bare W(110) vs. amorphous Si3N4, NH2 and NH densities 4.3 and 4.3 nm⁻², initial uptake of tetraisopropoxohafnium after the inhibitor acetic acid (100 Pa; a full layer wherever it stays), precursor at 10 Pa; transition-state theory on rev-vdW-DF2//r²SCAN+rVV10 (no better than guessing on published processes) (remark: this method missed its lab check on sticking probabilities; first steps on ideal surfaces, not a film's selectivity; one patch of a glass that a learned potential made; the slab has a lower form; this approach missed its lab check on selectivity; uptake on W(110) is rough); log10(R_W(110)/R_Si3N4) for uptake at 150 °C: -32.2; log10(R_W(110)/R_Si3N4) for uptake at 250 °C: -26.0; log10(R_W(110)/R_Si3N4) for uptake at 350 °C: -21.8